First-principles data

Task: estimate the r2SCAN with HSE06's shift result for amorphous Ge32Se43S25 (remark: a learned potential made the glass).
Answer: refractive index at 1550 nm 2.274

Task: estimate the r2SCAN with HSE06's shift result for amorphous GeSbTeSe (atomic ratio Ge:Sb:Te:Se = 18:13:18:51) (remark: a learned potential made the glass).
Answer: refractive index at 1550 nm 2.975

Task: estimate the r2SCAN with HSE06's shift result for amorphous SbTeSe (atomic ratio Sb:Te:Se = 5:69:26) (remark: a learned potential made the glass).
Answer: refractive index at 1550 nm 4.535

Q: What does r2SCAN with HSE06's shift give for amorphous GeAsTeSe (atomic ratio Ge:As:Te:Se = 25:14:6:55) (remark: a learned potential made the glass)?
A: The refractive index at 1550 nm is 2.835.

Q: What does r2SCAN with HSE06's shift give for amorphous GeSbTe (atomic ratio Ge:Sb:Te = 8:38:54) (remark: a learned potential made the glass)?
A: The refractive index at 1550 nm is 5.202.

Q: What does r2SCAN with HSE06's shift give for a-As0.25Te0.07Se0.44S0.24 (remark: a learned potential made the glass)?
A: The refractive index at 1550 nm is 2.748.

Task: estimate the r2SCAN with HSE06's shift result for amorphous Sb41Ge24Te35 (remark: a learned potential made the glass).
Answer: refractive index at 1550 nm 5.450

Q: What does r2SCAN with HSE06's shift give for amorphous GaGeSbSe (atomic ratio Ga:Ge:Sb:Se = 12:46:11:31) (remark: a learned potential made the glass)?
A: The refractive index at 1550 nm is 4.309.